Simulation summary

Q: What does SevenNet-0 (machine-learned potential) give for the (100) face of monoclinic ordered NiGe0.5Si0.5 [P21] (9.2 Å film)?
A: The surface energy is 0.34 J/m².

Task: estimate the PET-MAD-S 1.6 (machine-learned potential) result for the (11-20) surface of CuPt-ordered In2PAs [R3m] (4.2 Å film).
Answer: surface energy 0.53 J/m²